First-principles data

When an O atom (bonded to 1 Ga and 2 Zn; to 2 Ga and 1 Zn without the defect; 3.55 Å from the defect) at interstitial H (charge -1; as a hydroxyl; nearest metals Zn at 2.3 Å, In at 2.6 Å, Zn at 2.9 Å, In at 2.9 Å and Ga at 2.9 Å) in amorphous InGaZnO4 of low density (5.53 g/cm³) is calculated with r2SCAN (remark: such values missed their lab check; a learned potential made the glass; metals trap two of the electrons, and in HSE06 such forms are almost never as stable as charge +1), the electric quadrupole coupling constant C_Q of the O-17 nucleus is -4.47 MHz and the electric field gradient asymmetry parameter is 0.72.